AlB2N3 [Cm], shear strain of +2.4% between the [010] and [100] directions
functional: rev-vdW-DF2
energy relative to the unstrained structure: 0.874 meV per atom
shear stress τ: 1.336 GPa

rutile SnO2 [P42/mnm], +2% uniaxial strain along [001]
functional: DFT (LDA)
energy relative to the unstrained structure: 4.240 meV per atom
uniaxial stress (+ tensile, − compressive): 5.512 GPa

PtPd2NiGe4 [Pm], -4.5% (001) biaxial strain
functional: PET-OMAD-S (machine-learned potential)
energy relative to the unstrained structure: 38.34 meV per atom
average of the two in-plane principal stresses (tension taken as positive): -8.940 GPa

W3GeSi5 [Fmm2], under uniaxial strain of -1% in the [001] direction
functional: DFT-r2SCAN
energy relative to the unstrained structure: 2.304 meV per atom
uniaxial stress (+ tensile, − compressive): -5.400 GPa

skutterudite IrSb3, under uniaxial strain of -1.6% in the [111] direction
functional: DFT-PBEsol
energy relative to the unstrained structure: 2.856 meV per atom
uniaxial stress (+ tensile, − compressive): -2.277 GPa

Ti2TaNbRu4 [P4/mmm], (001) biaxial strain, ε_∥ = +2.4%, ε_⊥ = 0
functional: DFT-PBE
remark: doubtful
energy relative to the unstrained structure: 26.29 meV per atom

CoFe [Cm], under uniaxial strain of +0.8% in the [100] direction
functional: MEAM (force field)
energy relative to the unstrained structure: 0.272 meV per atom
uniaxial stress (+ tensile, − compressive): 0.928 GPa

WPCl, sheet, +4% biaxial strain in its plane
functional: PET-OMAD-S (machine-learned potential)
energy relative to the unstrained structure: 32.83 meV per atom
mean in-plane stress (σ_xx + σ_yy)/2 (negative in compression): 4.380 N/m